Computed values

1. AcRh (space group Pm-3m, #221): r2SCAN+rVV10 calculated electronic band gap 0.0 eV
2. methyldichloroborane at a temperature of 100 °C: B3LYP-D3(BJ) saddle energies with OrbMol vibrations in transition-state theory and a hole-coating simulation log10 of the exposure required to coat the hole, in Pa·s 1.39
3. Ni2ZnGe (space group P21, #4), (100) face: RPBE hydrogen adsorption energy calculated with the RPBE functional -0.08 eV, CH3 adsorption energy (RPBE) 1.06 eV, relative adsorption energy E_ad(H) − E_ad(CH3) at the RPBE level -1.14 eV
4. ScOF (space group R-3m): r2SCAN+rVV10 magnetic moment 0.0 μB/atom
5. (Na, Y)-codoped SnSe (10^18.5 and 10^17 cm⁻³, respectively) grown at 300 °C with anion share 1 under a hydrogen partial pressure of 10^−2 bar and post-annealed at 250 °C: VASP (PBEsol with hybrid band edges) log₁₀ of the hole density in cm⁻³ 18.50, base-10 logarithm of the compensating charge per cubic centimeter 17, log10 of the solubility limit in cm⁻³ 17.38, dopant supersaturation 0.0640 eV
6. antiperovskite Li3OI: evGW0 calculated electronic band gap 6.4 eV
7. GaSe–InSe mixed crystal with 30% InSe and Cd impurities at a density of 10^16.3 cm⁻³ (growth conditions: 575 °C, anion share 1): our DFT code (r2SCAN) (remark: an upper limit) base-10 logarithm of the compensating charge per cubic centimeter 12
8. Zr3V2As3 (space group P4/nmm, #129): r2SCAN+rVV10 volume 17 Å³ per atom
9. LiGaCl4 (space group P21/c): r2SCAN depth of the hole polaron level 2.91 eV, self-trapping energy for holes 1.13 eV
10. ScMg2Al20 (space group Cmmm, #65): r2SCAN calculated electronic band gap 0.0 eV
11. fluorite-type NiSi2: r2SCAN ρ 4.89 g/cm³, decomposition energy (negative if stable) -30 meV/atom, cohesive energy E_c 5.01 eV per atom, DOS at the Fermi level 0.27 per eV per atom [observed: density 4.83 g/cm³]
12. Ti2Pt3Al8 (space group P4/mmm, #123): r2SCAN formation energy -0.8 eV per atom